Simulation summary

(cyclopentadienyl)tris(dimethylamido)hafnium adsorbed on AlN(0001), with NH2 on three in four of the top Al atoms and NH3 on the rest (1.00 nm² cell) was studied in rev-vdW-DF2//r2SCAN+rVV10 (remark: not checked against measurements; the polar slab has an unscreened field), where its molecular E_ads, negative for exothermic adsorption equals -0.67 eV.

Interstitial F in wurtzite CdSe [P63mc] was studied in HSE06 hybrid DFT (remark: a lower state may be missing; spin-orbit coupling matters here, and is left out; this method missed its lab check), where its charge-state transition level (+1/-1) referenced to the VBM equals 0.30 eV and its charge-state transition level (+1/-1) under the CBM equals 1.29 eV.